Simulation summary

## C16H10Cl2N2O4 [P21/c]
r2SCAN+rVV10 results
mean Bader charge (C): 0.37 e
mean Bader charge (H): 0.22 e
mean Bader charge (O): -1.21 e
mean Bader charge (N): -1.38 e
mean Bader charge (Cl): -0.28 e

## Pt2PdSb [P4/mmm]
DFT-r2SCAN results
mean Bader charge (Pt): -0.41 e
mean Bader charge (Pd): -0.08 e
mean Bader charge (Sb): 0.89 e

## Li5Co3O8 [P1]
r2SCAN+U results
mean Bader charge (Li): 0.90 e
mean Bader charge (Co): 1.60 e
mean Bader charge (O): -1.16 e

## C10H8Br2HgN2S2 [C2/c]
r2SCAN+rVV10 results
mean Bader charge (N): -1.32 e
mean Bader charge (H): 0.10 e
mean Bader charge (Hg): 0.76 e
mean Bader charge (C): 0.18 e
mean Bader charge (S): 0.12 e
mean Bader charge (Br): -0.48 e